Computed values

## PbRhCe [P-62m, hexagonal]
r²SCAN results
nearest-neighbour bond length d(Rh–Pb): 2.83 Å
nearest-neighbour bond length d(Ce–Rh): 3.08 Å

## Ir2NpSi2 [P4/nmm, tetragonal]
r²SCAN results
nearest-neighbour bond length d(Ir–Si): 2.38 Å
nearest-neighbour bond length d(Np–Ir): 3.14 Å

## AlAg2Li [Fm-3m, cubic]
r²SCAN results
nearest-neighbour bond length d(Ag–Al): 2.72 Å
nearest-neighbour bond length d(Li–Ag): 2.72 Å

## HfZr3Zn2 [P4/mmm]
r²SCAN results
nearest-neighbour bond length d(Zr–Zn): 2.89 Å
nearest-neighbour bond length d(Hf–Zr): 3.15 Å

## FeZnCu4Ge2S8 [Amm2, orthorhombic]
r²SCAN results
nearest-neighbour bond length d(Ge–S): 2.26 Å
nearest-neighbour bond length d(Cu–S): 2.28 Å
nearest-neighbour bond length d(Fe–S): 2.32 Å
nearest-neighbour bond length d(Zn–S): 2.35 Å

## AuPt2Mg6 [P-3m1, trigonal]
r²SCAN results
nearest-neighbour bond length d(Mg–Au): 2.62 Å
nearest-neighbour bond length d(Mg–Pt): 2.65 Å

## Mn4AsP3 [Pmm2, orthorhombic]
r²SCAN results
nearest-neighbour bond length d(Mn–P): 2.41 Å
nearest-neighbour bond length d(Mn–As): 2.52 Å

## Co2Y2Si2C [C2/m, monoclinic]
r²SCAN results
nearest-neighbour bond length d(Co–C): 1.77 Å
nearest-neighbour bond length d(Co–Si): 2.30 Å
nearest-neighbour bond length d(Y–C): 2.56 Å

## TiCr2Na2Te6 [C2/m, monoclinic]
r2SCAN+rVV10 results
nearest-neighbour bond length d(Cr–Te): 2.75 Å
nearest-neighbour bond length d(Ti–Te): 2.78 Å
nearest-neighbour bond length d(Na–Te): 3.17 Å

## Al9Fe3La [C2/m, monoclinic]
r²SCAN results
nearest-neighbour bond length d(Fe–Al): 2.53 Å
shortest Fe–Fe bond length: 2.53 Å
nearest-neighbour bond length d(La–Al): 3.13 Å

## AlNi2 [C2/m, monoclinic]
r²SCAN results
nearest-neighbour bond length d(Ni–Al): 2.42 Å
shortest Ni–Ni bond length: 2.45 Å

## AgTiO(AsO4) [C2/c]
r²SCAN results
nearest-neighbour bond length d(As–O): 1.69 Å
nearest-neighbour bond length d(Ti–O): 1.87 Å
nearest-neighbour bond length d(Ag–O): 2.38 Å

## NpNa2KO4 [Fmmm, orthorhombic]
r2SCAN+U results
nearest-neighbour bond length d(Np–O): 1.97 Å
nearest-neighbour bond length d(Na–O): 2.38 Å
nearest-neighbour bond length d(K–O): 2.58 Å

## Sn3Rh4Ca2 [Cmce, orthorhombic]
r²SCAN results
nearest-neighbour bond length d(Rh–Sn): 2.62 Å
nearest-neighbour bond length d(Ca–Rh): 2.91 Å

## C24H16F4I2N2 [P-1]
r2SCAN+rVV10 results
nearest-neighbour bond length d(C–H): 1.08 Å
nearest-neighbour bond length d(C–N): 1.33 Å
nearest-neighbour bond length d(C–F): 1.34 Å
shortest C–C bond length: 1.39 Å
nearest-neighbour bond length d(C–I): 2.12 Å

## SrRbCl3 [Pnma, orthorhombic]
r2SCAN+rVV10 results
nearest-neighbour bond length d(Sr–Cl): 2.85 Å
nearest-neighbour bond length d(Rb–Cl): 3.25 Å